{"formula": "Tl3Pa2PuTe6", "sg": "C2/m", "xc": "r²SCAN+rVV10", "heat of formation [eV atom⁻¹]": -0.85}
{"formula": "intermetallic Ni2TaIn", "sg": "Fm-3m, #225", "xc": "r2SCAN", "stiffness matrix element C11 [GPa]": 238, "stiffness matrix element C12 [GPa]": 172, "stiffness matrix element C44 [GPa]": 98.4}
{"formula": "Ag(C4H4N2)(NO2)", "sg": "C2/c, #15", "xc": "r²SCAN+rVV10", "ratio of bulk modulus to shear modulus": 3.75, "longitudinal sound velocity [km s⁻¹]": 3.40, "transverse sound velocity [km s⁻¹]": 1.51, "mean sound speed [km s⁻¹]": 1.70, "Debye characteristic temperature [K]": 234, "lower limit of lattice thermal conductivity [W m-1 K-1]": 0.76}
{"formula": "Ti4Ta2NbMo2", "sg": "P-1", "xc": "r2SCAN", "3d-projected electron count per Ti site in the occupied bands": 2.8, "occupied Ti 3d band centre relative to EF [eV]": -1.33, "5d-projected electron count per Ta site in the occupied bands": 4.0, "occupied Ta 5d band centre relative to EF [eV]": -1.88, "4d-projected electron count per Nb site in the occupied bands": 4.4, "occupied Nb 4d band centre relative to EF [eV]": -1.63}
{"formula": "intermetallic Pd2Cu3Zn4", "sg": "C2/m, #12", "xc": "r2SCAN", "Pd 4d partial density of states at the Fermi level per eV per Pd atom": 0.15, "Cu 3d partial density of states at the Fermi level per eV per Cu atom": 0.072, "Zn 3d partial density of states at the Fermi level per eV per Zn atom": 0.007}
{"formula": "Na2FeSe2 (sodium iron selenide)", "sg": "Ibam, #72", "xc": "HSE06", "theoretical smallest direct gap [eV]": 2.12}
{"formula": "YTa3C4 (yttrium tantalum carbide)", "sg": "Cmmm, #65", "xc": "r2SCAN", "dNN(Ta–C) [Å]": 2.20, "dNN(Y–C) [Å]": 2.37}
{"formula": "intermetallic Ru2Ir", "sg": "Cm, #8", "xc": "r2SCAN", "atomic volume [A^3/atom]": 13.7}
{"formula": "K2AcBiTe4", "sg": "P2/m", "xc": "r²SCAN+rVV10 shifted to the HSE06 gap", "theoretical absorption onset energy minus bandgap [eV]": 0.28, "direct optical absorption onset E_onset at 10 μm⁻¹ [eV]": 2.58, "absorption coefficient at 589 nm from direct transitions [per μm]": 0.00, "theoretical maximum power conversion efficiency of a 0.5 μm thick solar cell from direct absorption [%]": 14.0}
{"formula": "Ba2Ir3Al9", "sg": "Cmcm", "xc": "r2SCAN", "L*": 74, "CIELAB a*": 0.00, "b* value": -1, "chroma C*": 1}
{"formula": "BaAg2AuBr8", "sg": "P-1", "xc": "r²SCAN+rVV10", "average QTAIM charge of Ag [e]": 0.60, "average QTAIM charge of Ba [e]": 1.61, "average QTAIM charge of Au [e]": 0.52, "average QTAIM charge of Br [e]": -0.42}
{"formula": "Ca2Pd(PO4)2", "sg": "C2/m", "xc": "r²SCAN shifted to the HSE06 gap", "direct optical absorption onset E_onset at 1 μm⁻¹ [eV]": 3.87, "theoretical absorption onset energy minus bandgap [eV]": 0.19, "direct optical absorption onset E_onset at 10 μm⁻¹ [eV]": 5.09, "absorption coefficient at 589 nm from direct transitions [per μm]": 0.00, "theoretical maximum power conversion efficiency of a 0.5 μm thick solar cell from direct absorption [%]": 0.2}
{"formula": "intermetallic ZrNi3Ga2", "sg": "P63/mmc, #194", "xc": "r2SCAN", "Zr 4d partial density of states at the Fermi level per eV per Zr atom": 0.76, "Ni 3d partial density of states at the Fermi level per eV per Ni atom": 0.50, "Ga 4s partial density of states at the Fermi level per eV per Ga atom": 0.036, "Ga 4p partial density of states at the Fermi level per eV per Ga atom": 0.30}
{"formula": "intermetallic SrAg3In3", "sg": "Pmmn, #59", "xc": "r2SCAN", "ρλ along the worst axis [×10⁻¹⁶ Ω m²]": 28.0}
{"formula": "SrLaSe2 (strontium lanthanum selenide)", "sg": "R-3m, #166", "xc": "r²SCAN+rVV10", "ε2^inter(3 eV)": 0.66, "ε2^inter(5 eV)": 6.8}
{"formula": "C1 Fe2 Si1 Y1", "sg": "Cmcm, #63", "xc": "r2SCAN", "highest spin moment in any atom-centred sphere [Bohr magnetons]": 1.85, "altermagnetic stabilisation energy, min E_other − min EAM [meV per magnetic atom]": -123}
{"formula": "pentahydrite (MgSO4·5H2O)", "xc": "HSE06", "theoretical band-gap energy [eV]": 7.11}
{"formula": "Ge1 N2 S1 Ti4", "sg": "P-6m2, #187", "xc": "r2SCAN", "Vzz at the Ge nucleus [×10²¹ V/m²]": -19.3, "EFG asymmetry parameter η at the Ge site": 0.00, "size of the Ge NMR quadrupolar coupling CQ [MHz]": 91.4, "highest zero-field quadrupole resonance frequency of the Ge nuclei [MHz]": 15.2, "Vzz at the N nucleus [×10²¹ V/m²]": 0.00, "Vzz at the S nucleus [×10²¹ V/m²]": 3.27}
{"formula": "V6MnSi (vanadium manganese silicide)", "sg": "Pm-3, #200", "xc": "r2SCAN", "V 3d partial density of states at the Fermi level per eV per V atom": 0.66, "Mn 3d partial density of states at the Fermi level per eV per Mn atom": 0.82, "Si 3p partial density of states at the Fermi level per eV per Si atom": 0.086}
{"formula": "Ca2MnAlO5 (calcium manganese aluminum oxide)", "sg": "Ima2, #46", "xc": "r²SCAN+U", "Ca 3d partial density of states at the Fermi level per eV per Ca atom": 0.002, "Mn 3d partial density of states at the Fermi level per eV per Mn atom": 0.26, "Al 3p partial density of states at the Fermi level per eV per Al atom": 0.003, "O 2p partial density of states at the Fermi level per eV per O atom": 0.053}
{"formula": "Ca6Al7O16F", "sg": "I-42d", "xc": "r2SCAN", "dNN(Al–O) [Å]": 1.73, "dNN(Ca–F) [Å]": 2.29, "dNN(Ca–O) [Å]": 2.33}
{"formula": "ScHf3Zr3N8 (scandium hafnium zirconium nitride)", "sg": "R-3m, #166", "xc": "r2SCAN", "L*": 46, "CIELAB a*": 19, "b* value": -4, "chroma C*": 19}
{"formula": "barium yttrium oxide", "sg": "Cmcm, #63", "xc": "r2SCAN", "r2SCAN gap without SOC [eV]": 3.43}
{"formula": "CsCl-type ScRh", "xc": "r2SCAN", "D(EF) [per eV per atom]": 0.27}